DFT results

1. NiCl2 adsorbed on Ni-terminated δ-Ni2Si(100) (axes b < a < c) precovered with 13.4 Si per nm², 1.05 nm² cell: rev-vdW-DF2 (remark: the surface itself rearranges; it may split as it lands) shortest interfacial Ni–Si bond, adsorbate Ni to surface Si 2.18 Å, shortest interfacial Cl–Si bond, adsorbate Cl to surface Si 2.15 Å, largest Ni-Cl bond length inside the adsorbate 2.64 Å
2. Ni(NO) adsorbed on Ni/Si-terminated NiSi(010) (axes b < a < c): rev-vdW-DF2 shortest interfacial Ni–Si bond, adsorbate Ni to surface Si 2.20 Å, nearest-neighbour distance from adsorbate Ni to surface Ni 2.36 Å, shortest interfacial N–Si bond, adsorbate N to surface Si 1.76 Å, shortest interfacial O–Si bond, adsorbate O to surface Si 1.72 Å, internal Ni-N bond length of the adsorbate 1.88 Å, internal N-O bond length of the adsorbate 1.46 Å